First-principles data

When the reaction Ga* + 3 F* + HI(g) → GaF2I(g) + HF(g) at the added Ga atom (originally bonded to 6 F) on GaF₃(01-12) with a single GaF₃ unit added (in-plane supercell area: 2.01 nm2) is calculated with RPBE//r2SCAN+rVV10 (remark: r2SCAN+rVV10 missed its lab check on which materials etch), the net reaction energy per atom removed is 0.31 eV. When the reaction Hf* + 4 F* + TMEDA(g) → Hf vacancy + HfF4(TMEDA)(g) (TMEDA = tetramethylethylenediamine) at a top Hf atom (originally bonded to 6 F) on amorphous HfOF₂ (a-HfOF₂) (in-plane supercell area: 1.39 nm2) is calculated with RPBE//r2SCAN+rVV10 (remark: not checked against measurements; one site of one small amorphous model), the net reaction energy per atom removed is -0.23 eV. When the reaction Mg* + 2 HCl(g) + DME(g) → Mg vacancy holding 2 H + MgCl2(DME)(g) (DME = 1,2-dimethoxyethane) at a top Mg atom (originally bonded to 5 O) on (100)-oriented MgO with a clean surface (in-plane supercell area: 1.41 nm2) is calculated with ωB97M-V//r2SCAN+rVV10 (remark: not checked against measurements), the net reaction energy per atom removed is -0.80 eV. We ran ωB97M-V//r2SCAN+rVV10 on the reaction Zr* + 4 F* + 4 H2O(g) → Zr(OH)4(g) + 4 HF(g) at the added Zr atom (originally bonded to 6 F) on β-ZrF4(100) with one added ZrF4 unit (1.54 nm² cell) (remark: r2SCAN+rVV10 missed its lab check on which materials etch) and found that its net reaction energy per atom removed is 4.28 eV. We ran rev-vdW-DF2//r2SCAN+rVV10 on the reaction Al* + 3 F* + 3 CF3COOH(g) → Al vacancy + Al(CF3COO)3(g) + 3 HF(g) at a top Al atom (originally bonded to 3 O and 3 F) on fluorinated α-Al₂O₃(0001), θ(F) = 15.3 nm⁻² (in-plane supercell area: 1.37 nm2) (remark: r2SCAN+rVV10 missed its lab check on which materials etch) and found that its net reaction energy per atom removed is 4.13 eV. When the etch reaction CdF2(s) + 2 H2(g) → CdH2(g) + 2 HF(g) of CdF₂ bulk phase [Fm-3m] is calculated with RPBE//r2SCAN+rVV10 (remark: only r2SCAN+rVV10 has a lab check's verdict), the net reaction energy per atom removed is 1.88 eV. When the etch reaction MnCl2(s) + 2 HCOOH(g) → Mn(HCOO)2(g) + 2 HCl(g) of MnCl₂ bulk phase [R-3m] is calculated with ωB97M-V//r2SCAN+rVV10 (remark: only r2SCAN+rVV10 has a lab check's verdict), the net reaction energy per atom removed is 2.76 eV. We ran HSE06-D3(BJ)//r2SCAN+rVV10 on the reaction Al* + 3 F* + 2 Htfac(g) → AlF(tfac)2(g) + 2 HF(g) (tfac = trifluoroacetylacetonate) at the added Al atom (originally bonded to 5 F) on α-AlF₃(01-12) with one extra AlF₃ formula unit (in-plane supercell area: 1.92 nm2) (remark: r2SCAN+rVV10 missed its lab check on which materials etch) and found that its net reaction energy per atom removed is 2.13 eV. We ran RPBE//r2SCAN+rVV10 on the reaction Ni* + 2 HCl(g) + 2 NH3(g) → NiCl2(NH3)2(g) + H2(g) at the added Ni atom (originally bonded to 3 Ni) on adatom on Ni(111) (in-plane supercell area: 1.30 nm2) (remark: not checked against measurements; another spin state is close in energy) and found that its net reaction energy per atom removed is -1.91 eV. We ran ωB97M-V//r2SCAN+rVV10 on the reaction La* + 3 F* + 3 Htfac(g) → La vacancy + La(tfac)3(g) + 3 HF(g) (tfac = trifluoroacetylacetonate) at a top La atom (originally bonded to 9 F) on LaF₃(0001) (in-plane supercell area: 1.33 nm2) (remark: r2SCAN+rVV10 missed its lab check on which materials etch) and found that its net reaction energy per atom removed is 5.28 eV. We ran r2SCAN+rVV10 on the reaction La* + 3 Cl* + 3 Hacnac(g) → La vacancy + La(acnac)3(g) + 3 HCl(g) (acnac = 4-iminopent-2-en-2-olate) at a top La atom (originally bonded to 8 Cl) on LaCl3(10-10) (1.96 nm² cell) (remark: this method missed its lab check on which materials etch) and found that its net reaction energy per atom removed is 5.29 eV. When the etch reaction AgCl(s) + HBr(g) → AgBr(g) + HCl(g) of AgCl bulk phase [Fm-3m] is calculated with r2SCAN+rVV10, the net reaction energy per atom removed is 2.20 eV. When the reaction Sc* + 3 F* + 2 HBr(g) → Sc vacancy + ScFBr2(g) + 2 HF(g) at a top Sc atom (originally bonded to 6 F) on sixfold-coordinated site on ScF₃(100) (in-plane supercell area: 1.62 nm2) is calculated with r2SCAN+rVV10 (remark: this method missed its lab check on which materials etch; includes a rearrangement of the surface; the vacancy's form may be peculiar to r2SCAN+rVV10), the net reaction energy per atom removed is 4.73 eV. When the reaction Zr* + 4 F* + 4 iPrOH(g) → Zr vacancy + Zr(OiPr)4(g) + 4 HF(g) at a top Zr atom (originally bonded to 6 F) on β-ZrF4(100) (1.54 nm² cell) is calculated with r2SCAN+rVV10 (remark: this method missed its lab check on which materials etch), the net reaction energy per atom removed is 5.29 eV. When the etch reaction CoCl2(s) + N2H4(g) → CoCl2(N2H4)(g) of CoCl₂ bulk phase [R-3m] is calculated with r2SCAN+rVV10, the net reaction energy per atom removed is 0.97 eV. When the reaction Y* + 3 F* + 2 HBr(g) → Y vacancy + YFBr2(g) + 2 HF(g) at a top Y atom (originally bonded to 8 F) on YF₃(010) (in-plane supercell area: 1.66 nm2) is calculated with r2SCAN+rVV10 (remark: this method missed its lab check on which materials etch), the net reaction energy per atom removed is 6.50 eV. When the reaction Zn* + 2 F* + H(Me2amd)(g) → ZnF(Me2amd)(g) + HF(g) (Me2amd = N,N'-dimethylacetamidinate) at the added Zn atom (originally bonded to 5 F) on ZnF2(110) with one added ZnF2 unit (1.65 nm² cell) is calculated with RPBE//r2SCAN+rVV10 (remark: r2SCAN+rVV10 missed its lab check on which materials etch), the net reaction energy per atom removed is 0.76 eV. When the reaction Sr* + 2 F* + iPrOH(g) → Sr vacancy + SrF(OiPr)(g) + HF(g) at a top Sr atom (originally bonded to 7 F) on SrF2(111) (1.29 nm² cell) is calculated with r2SCAN+rVV10 (remark: this method missed its lab check on which materials etch), the net reaction energy per atom removed is 7.50 eV. When the etch reaction CaF2(s) + C2H6(g) → CaF(C2H5)(g) + HF(g) of bulk CaF2 [Fm-3m] is calculated with r2SCAN+rVV10, the net reaction energy per atom removed is 7.53 eV. We ran HSE06-D3(BJ)//r2SCAN+rVV10 on the reaction Sn* + 4 F* + 3 HBr(g) → Sn vacancy + SnFBr3(g) + 3 HF(g) at a top Sn atom (originally bonded to 6 F) on SnF4(001) (1.65 nm² cell) (remark: r2SCAN+rVV10 missed its lab check on which materials etch) and found that its net reaction energy per atom removed is 2.04 eV. We ran ωB97M-V//r2SCAN+rVV10 on the reaction Zr* + 4 F* + 4 iPrOH(g) → Zr vacancy + Zr(OiPr)4(g) + 4 HF(g) at a top Zr atom (originally bonded to 6 F; already out on the surface, 6.4 Å from its lattice site) on F-covered monoclinic ZrO₂(-111), 18.0 F atoms/nm² (restructured surface, 1.33 nm² supercell) (remark: r2SCAN+rVV10 missed its lab check on which materials etch; the surface has many rebuilt forms, and lower ones may exist; the surface is metastable, as it has a lower form) and found that its net reaction energy per atom removed is 4.24 eV. We ran ωB97M-V//r2SCAN+rVV10 on the reaction Y* + 3 F* + 3 HI(g) → Y vacancy + YI3(g) + 3 HF(g) at a top Y atom (originally bonded to 3 O and 3 F) on fluorinated bixbyite Y₂O₃(111), F areal density 3.1 × 10¹⁴ cm⁻² (in-plane supercell area: 1.94 nm2) (remark: r2SCAN+rVV10 missed its lab check on which materials etch) and found that its net reaction energy per atom removed is 9.31 eV. When the reaction Co* + 2 H(Me2amd)(g) → Co vacancy holding 2 H + Co(Me2amd)2(g) (Me2amd = N,N'-dimethylacetamidinate) at a top Co atom (originally bonded to 5 O) on (100)-oriented CoO with a clean surface (in-plane supercell area: 1.42 nm2) is calculated with RPBE//r2SCAN+rVV10 (remark: r2SCAN+rVV10 missed its lab check on which materials etch; a structure isn't fully relaxed; another spin state is close in energy), the net reaction energy per atom removed is 0.01 eV. When the reaction Ni* + 2 HCl(g) + 2 PMe3(g) → Ni vacancy holding 2 H + NiCl2(PMe3)2(g) at a top Ni atom (originally bonded to 5 O) on (100)-oriented NiO with a clean surface (in-plane supercell area: 1.38 nm2) is calculated with rev-vdW-DF2//r2SCAN+rVV10 (remark: not checked against measurements; another spin state is close in energy), the net reaction energy per atom removed is -3.29 eV. When the reaction Pd* + 2 Cl* + 2 H2(g) → Pd vacancy + PdH2(g) + 2 HCl(g) at a top Pd atom (originally bonded to 4 Cl) on α-PdCl₂ (110) (in-plane supercell area: 1.55 nm2) is calculated with HSE06-D3(BJ)//r2SCAN+rVV10 (remark: r2SCAN+rVV10 missed its lab check on which materials etch), the net reaction energy per atom removed is 5.71 eV. When the reaction Ti* + 4 F* + 3 HI(g) → Ti vacancy + TiFI3(g) + 3 HF(g) at a top Ti atom (originally bonded to 4 O and 2 F) on anatase TiO₂(101) fluorinated to 10.3 F per nm² (in-plane supercell area: 1.16 nm2) is calculated with RPBE//r2SCAN+rVV10 (remark: r2SCAN+rVV10 missed its lab check on which materials etch), the net reaction energy per atom removed is 2.17 eV. We ran rev-vdW-DF2//r2SCAN+rVV10 on the etch reaction MgCl2(s) + 2 CH3COOH(g) → Mg(CH3COO)2(g) + 2 HCl(g) of MgCl₂ bulk phase [R-3m] (remark: only r2SCAN+rVV10 has a lab check's verdict) and found that its net reaction energy per atom removed is 1.93 eV. When the reaction Ni* + 2 Cl* + 2 NH3(g) → Ni vacancy + Ni(NH2)2(g) + 2 HCl(g) at a top Ni atom (originally bonded to 5 Cl) on NiCl₂(10-14) (in-plane supercell area: 1.44 nm2) is calculated with r2SCAN+rVV10 (remark: this method missed its lab check on which materials etch; another spin state is close in energy), the net reaction energy per atom removed is 5.53 eV.